Simulation summary

1. Ba$_{3}$LaSe$_{4}$ [Cmmm]: r2SCAN+rVV10 daylight through a 10 nm film 95 %, width of hyperbolic range 0.00 eV, mean interband ε2 from 800 to 2500 nm 0.94
2. NiTeSe [Cm]: r2SCAN+rVV10 daylight through a 10 nm film 24 %, width of hyperbolic range 0.00 eV, mean interband ε2 from 800 to 2500 nm 37